[rev-vdW-DF2] H out-diffusion at Al-terminated Al3Ta(110), the most weakly bound atom of an adsorbed layer of 10.0 H atoms/nm² (7 per cell), with the others left on the surface, from its most stable site 2.15 to 5 Å deep to that up to 2.15 Å deep (remark: not checked against measurements; a lower route may have been missed): ZPE-uncorrected overall barrier = 0.94 eV, ΔZPE‡ = -0.02 eV, frequency factor at 300 °C = 1e+13 s⁻¹
[RPBE] the Ti adatom on Si/Ti-terminated FeB-type TiSi(001), ideal cut, lowest-energy termination (remark: the same calculation in r2SCAN missed its lab check on pure metals' adatoms; its lowest form is Ti on Si's site plus Si adatom; uses lower magnetic states in which it wasn't relaxed; this ideal face wouldn't be stable in equilibrium): migration energy E_m for motion along [010] = 0.50 eV, sum of formation and migration energies for diffusion along [010], stoichiometric composition at 300 °C = 1.94 eV, E_TS − E(lowest metastable state) on the migration path along [010] = 0.24 eV
[r2SCAN+rVV10] Sr-doped tetragonal (P42/nmc) Hf0.5Zr0.5O2 with Sr on 3.12% of cation sites and compensating vacancies on 1.56% of O sites, clamped to the polar phase's (111) plane at +2% biaxial strain, in its own lowest orientation, one quasi-random Zr16Hf15SrO63 cell (remark: the tetragonal cell is distorted, and is tetragonal only on average): mass density ρ = 7.972 g/cm3, effective IR-active phonon frequency = 217 cm^-1
[optB88-vdW//rev-vdW-DF2] adsorbed H2 + adsorbed F → adsorbed HF + adsorbed H over Mo(111) (remark: not checked against measurements): surface reaction energy ΔE, each adsorbate in its own cell = 0.69 eV
[PBEsol ΔSCF on r2SCAN geometries] monoclinic hafnium(IV) oxide, Si_Hf–O_i pair, charge 0, on the O site with 4 Hf at 2.14 to 2.25 Å, atom: O with 1 O at 1.44 Å, 1 Si at 1.83 Å and 2 Hf at 2.30 to 2.74 Å, part of the defect (remark: such values missed their lab check): O 1s XPS chemical shift vs. the mean of all oxygen sites in the defect-free crystal = 2.53 eV
[r²SCAN] zinc monoxide (ZnO) (space group P6_3mc), As on O's site at the inversion domain boundary of the type IDB* on (10-10), charge -1: Bader charge of As at the site nearest the fault plane = -0.96 e, d_NN(As), site closest to fault plane = 2.277 Å, QTAIM charge of As at a site remote from the fault = -0.92 e, nearest-neighbor distance of As far from the fault = 2.279 Å
[r2SCAN+rVV10] SiO2(101) surface (α-cristobalite) bearing 4.9 OH/nm² as single silanols, reaction O-H* + Ni(acac)2 → O-Ni(acac)* + Hacac (first ligand exchange), 1.63 nm² cell (remark: this method missed its lab check on barriers; a spin crossing wasn't calculated): overall activation energy, largest rise from any state to a later one, with desorption included = 1.52 eV
[r²SCAN] interstitial O2 molecule in 5:1:6 amorphous In-Ga-Zn oxide (ratio In:Ga:Zn), at a site beside a void where it rests at charge 0 as a triplet O2 molecule, with O bonded to no metal, and O bonded to In at 2.60 Å (remark: a learned potential made the glass; not checked against measurements, and a related check on crystals missed; one site in one model; in a larger cell the conduction band may take its electrons): effective correlation energy U = 0.38 eV
[LDA + Kubo-Greenwood on PBEsol geometries] W (space group Im-3m), randomly placed interstitial H atoms, 3.0 per 100 lattice sites, atoms at rest, averaged over directions (remark: not checked against measurements; the extrapolation to zero broadening is over 20% unsure): residual electrical resistivity = 2.0 μΩ cm, residual resistivity per unit defect concentration = 0.67 μΩ cm per % of sites
[r2SCAN+rVV10] ZnEt2 adsorbed on bare rutile SnO2(110), coverage 0.78 per nm², intact (remark: the gap nearly closes, so it's sensitive to the cell and method; at best metastable, as a reacted form is lower in r2SCAN+rVV10): non-local van der Waals contribution to the adsorption energy = -0.46 eV
[ωB97X-D3(BJ)] gaseous SiPh(OMe)2⁻, singlet, anion of: dimethoxo(phenyl)silicon: zero-point vibrational energy = 4.762 eV
[scalar-relativistic PBE0] single gas-phase pair of neutral H and Sc atoms, lowest electronic state found, classical scattering by the repulsive part of the potential, by centre-of-mass energy (remark: not checked against measurements): diffusion cross section at 100 eV = 0.809 Å², diffusion cross section at 300 eV = 0.354 Å², diffusion cross section at 1000 eV = 0.106 Å², diffusion cross section at 3000 eV = 0.0281 Å²
[ωB97M-V/SMD//B3LYP-D4] Si-O bond breaking by HF2⁻(aq) in SiO2 modeled as a SiF3-OSiF3 cluster, 3 further explicit waters, etchant at 1 mol/L, associative path (remark: this method missed its lab check; no saddle was found, so a constrained structure stands in for it): ΔE_elec of TS1 (Si–O formation, H transfer) vs. separated reactants = -3.2 kJ mol⁻¹
[ωB97M-V//ωB97X-D3(BJ)] gaseous Sn(NMe2)3, name: tris(dimethylamido)tin (remark: not checked against measurements): vertical ionization energy = 6.82 eV, adiabatic ionization energy = 6.28 eV, vertical electron affinity EA_v = 1.54 eV, EA_adiab = 2.31 eV, vertical detachment energy of the anion = 2.72 eV
[r²SCAN] B-substituted GaN in the layered hexagonal phase, kept flat, with B at 2.08% cation-site occupancy, stress-free, one quasi-random Ga47BN48 cell (remark: not checked against measurements): cell length a = 3.276 Å, unit-cell parameter c = 4.828 Å
[r2SCAN+rVV10//rev-vdW-DF2] SiH3SiH2 on CH3CH(CH3)O-covered C54 TiSi2(111) (Si-terminated, initially 4.4 CH3CH(CH3)O/nm²), 1.36 nm² cell (remark: the same calculation in rev-vdW-DF2 missed its lab check on clean surfaces; the surface itself rearranges; the layer rearranges into a higher form than its reference, and a lower one may exist; an adsorbed state may be short-lived; the layer has a lower arrangement that the search missed; the search may have missed a lower arrangement of the layer): E_form using SiH4 gas and H2 gas as references = 0.81 eV, adsorption energy difference from the bare surface (positive if weaker) = 1.34 eV
[rev-vdW-DF2] H–Si(111) (one H on each surface Si), ordered monolayer of the alkyne C6H10 (Si-H* + R-C≡CH → Si-CH=CHR*, R = butyl), 3.13 molecules per nm², 2 per cell (remark: not checked against measurements): monolayer formation energy per molecule from the uncoated substrate and the vapor (negative values favorable) = -2.27 eV, grafting energy per unit area from the vapour onto the ungrafted surface (negative = favourable) = -7.1 eV/nm²
[HSE] 4H-SiC (space group P63mc), Mo on C's site, on the 2b site with 4 Si neighbours at a mean 1.88 Å: nearest-neighbour Mo–C distance, charge state +3 = 2.16 Å, magnitude of the Mo displacement from its lattice site for defect charge +3 = 1.64 Å, nearest-neighbour Mo–Si distance, charge state +2 = 2.19 Å, magnitude of the Mo displacement from its lattice site for defect charge +2 = 1.57 Å, nearest-neighbour Mo–Si distance, charge state +1 = 2.20 Å, magnitude of the Mo displacement from its lattice site for defect charge +1 = 1.24 Å
[r2SCAN+rVV10 with PBEsol's Born charges and ε∞] Sr-substituted anatase TiO2 with 1 Sr on the Ti sublattice and 1 vacancy on the O sublattice per 8 f.u., lowest arrangement found, stress-free, space group P1, the ideal anatase cell's axes a ≤ b, single domain at 0 K and fixed strain (remark: this method missed its lab check; the anatase cell is probably only metastable; the anatase cell is partly reconstructed): static relative permittivity ε_r (lowest principal value) = 16.6, middle principal value of the diagonalised static permittivity tensor = 21.3, highest principal value of the static permittivity tensor = 30.7
[r²SCAN] amorphous In-Ga-Zn oxide (In:Ga:Zn = 4:2:3), In atom (bonded to 5 O at 2.02 to 2.23 Å), defect-free, quenched sample 5 (remark: such values missed their lab check, which had only other elements; a learned potential made the glass): ¹¹⁵In quadrupolar coupling constant C_Q = -239 MHz, η_Q = 0.82
[r2SCAN+rVV10//rev-vdW-DF2] the reaction CH3CH(CH3)O* → CH3CHCH3* + O* on Al-terminated γ-TiAl(110) (remark: the same calculation in rev-vdW-DF2 missed its lab check; the slab's lower magnetic state isn't used): transition-state energy relative to the adsorbed reactant = 1.02 eV
[HSE] fluorine substituting for oxygen in amorphous indium gallium oxide with In:Ga = 1:5 (remark: a learned potential made the glass; not checked against measurements): O vacancy filling energy standard deviation across sites (½F2 as the source, initial charge 0, final charge +1, Fermi energy at the CBM) = 0.40 eV, O vacancy filling energy standard deviation across sites (½F2 as the source, initial charge +2, final charge +1, Fermi energy at the CBM) = 0.62 eV
[PBEsol on rescaled r2SCAN geometries] Cu (space group Fm-3m), free-standing 1.07 nm thick (100) film, 6 atomic layers, with 7.8 O atoms/nm² adsorbed in an ordered layer on the top face: density of states at the Fermi energy per conductor atom = 0.318 states/(eV atom)
[r2SCAN + T-matrix and Boltzmann transport] wurtzite BeO (space group P63mc), vacancy on Be's site, charge -2, no free-carrier scattering, averaged over directions (remark: this method missed its lab check on dopants that give free carriers; the defect's scattering is probably a little low; a lower structure may have been missed; this charge state may not be the stable one): threshold defect concentration (10% decrease in lattice thermal conductivity κ_lat, 300 K) = 8.3e+18 cm⁻³, threshold defect concentration (50% decrease in lattice thermal conductivity κ_lat, 300 K) = 1e+20 cm⁻³
[CCSD(T)//ωB97X-D3(BJ)] the gas-phase dissociative ionization e⁻ + TiCl2Br → TiClBr + Cl⁺ + 2 e⁻ (remark: not checked against measurements): thermochemical onset at 0 K = 17.43 eV
[scalar-relativistic PBE0] an isolated pair of neutral Be and Ir atoms, lowest electronic state found, head-on collision, by centre-of-mass energy (remark: not checked against measurements; lacks spin-orbit coupling, which matters here): r_min at 1 eV = 1.448 Å, r_min at 3 eV = 1.378 Å, r_min at 10 eV = 1.231 Å, r_min at 30 eV = 1.024 Å, r_min at 100 eV = 0.789 Å
[HSE] cubic boron nitride, vanadium substituting for B, in its lowest form at each charge (remark: not checked against measurements): minimum principal component of the elastic dipole tensor, charge state +1, Fermi level at the valence band maximum (positive for expansion) = 24.2 eV, intermediate principal value of the elastic dipole tensor (positive = expansive) for charge state +1, Fermi level at the VBM = 24.2 eV, largest principal value of the elastic dipole tensor in charge state +1 with the Fermi level at the VBM (positive for lattice expansion) = 28.4 eV
[scalar-relativistic ωB97M-V] single gas-phase pair of neutral N and W atoms, lowest electronic state found, relative to the separate atoms (remark: not checked against measurements; lacks spin-orbit coupling, which matters here): interatomic potential at 0.8 Å = 134.0 eV, interatomic potential at 0.9 Å = 74.23 eV, interatomic potential at 1 Å = 40.01 eV, interatomic potential at 1.1 Å = 19.99 eV, interatomic potential at 1.2 Å = 8.052 eV, interatomic potential at 1.3 Å = 0.972 eV
[DFT-LDA] perovskite CaTiO3 with 3 Zr for Ti in 8 formula units, one quasi-random cell, stress-free, space group P1, pseudocubic axes a ≤ b ≤ c (remark: not checked against measurements; the cell is polar, so this may be a frozen ferroelectric's response; includes local shifts around the defects): ionic polarization calculated from formal charges = 5.0 μC/cm2
[binary-encounter-Bethe (BEB) theory on Hartree-Fock orbitals with an ωB97M-V threshold] gaseous SiF2(OH)2, name: difluorodihydroxysilane (remark: not checked against measurements): maximum total electron-impact ionization cross section = 7.19 Å², E(σ_max) for electron-impact ionization = 109 eV
[ωB97M-V//ωB97X-D3(BJ)] loss of F⁺ from gas-phase PHF2⁺ leaving neutral PHF (remark: not checked against measurements): dissociation energy D_0 = 12.32 eV
[PBE0-D3(BJ)/SMD//B3LYP-D4] rupture of the SiF-Si backbond by HF2⁻ in an aqueous medium at a dimer of Si(100) modeled as a Si9 cage with H termination, 3 further explicit waters, etchant at 1 mol/L, associative path (remark: this method missed its lab check): Gibbs free energy of the reactant complex relative to the separated reactants at 25 °C = 28.3 kJ mol⁻¹, first transition-state free energy referenced to the reactants at infinite separation (silicon–fluorine bond formation, 25 °C) = 52.2 kJ mol⁻¹, G(first intermediate, adduct) − G(separated reactants) at 25 °C = 35.8 kJ mol⁻¹, Gibbs free energy of the second intermediate (bond cleaved, new group on the central atom) relative to the separated reactants at 25 °C = 71.3 kJ mol⁻¹, free energy of the third intermediate, with the bond cleaved and a new group attached to the centre, with respect to the isolated reactants at 25 °C = 66.8 kJ mol⁻¹, Gibbs free energy of the product complex relative to the separated reactants at 25 °C = -62.5 kJ mol⁻¹